Computed values

crystal	space group	theory	remark	highest phonon wavenumber at q = 0 (without LO–TO splitting) [cm⁻¹]
CoPtFe₆	P-6m2	EAM (force field)	not the ground state; without LO-TO splitting	283
LaOs₂Ge₂	I4/mmm	LDA	without LO-TO splitting	269
ZnTlGaSe₂Te₂	C2	r2SCAN	without LO-TO splitting	242
Pt₂AgCu₃	P4/mmm	HSE06	without LO-TO splitting	222
La₂IrO₅	I4/m	MACE-MPA-0 (machine-learned potential)	without LO-TO splitting	622
FeCo₄Pt₆Cu	Pmm2	EAM (force field)	without LO-TO splitting	243
Ag₄SiGeS₆	P1	PET-OMat-S (machine-learned potential)	without LO-TO splitting	536
RbKAgAs	P2₁/m	PET-OMat-S (machine-learned potential)	without LO-TO splitting	205
Zr₂Nb₂B₃	C2/m	PET-OMat-S (machine-learned potential)	without LO-TO splitting	596
In5Ga2As2Sb5	R3m	PET-OMat-S (machine-learned potential)	without LO-TO splitting	201
Cd₅HgSe₃Te₃	P3m1	SevenNet-l3i5 (machine-learned potential)	without LO-TO splitting	175
HfZr4In	Cmmm	HSE06	without LO-TO splitting	192
Mn6CN2	P-31m	r2SCAN	doubtful; without LO-TO splitting	577
Al6P4SbAs	C222	GFN1-xTB (tight binding)	without LO-TO splitting	406
RbAgRuCl₆	P312	MACE-MPA-0 (machine-learned potential)	without LO-TO splitting	303
Sc₁₀CoRu	P-1	MACE-MPA-0 (machine-learned potential)	without LO-TO splitting	228
CuCoSnS₄	Imma	PET-OMat-S (machine-learned potential)	without LO-TO splitting	377
YSc₃BN₅	Imm2	MACE-MPA-0 (machine-learned potential)	without LO-TO splitting	642
LuAlSi₂	P-3m1	r2SCAN	without LO-TO splitting	412
PdCuSn₄	P4/mmm	HSE06	without LO-TO splitting	158
Ti₂GaN	R-3m	PBEsol	without LO-TO splitting	615
CaAl₂As₂	R-3m	PBEsol	without LO-TO splitting	421
YRh₂GaGe	P4/nmm	MACE-MPA-0 (machine-learned potential)	without LO-TO splitting	243
Ga₆BP₆Sb	R3m	PET-OMat-S (machine-learned potential)	without LO-TO splitting	702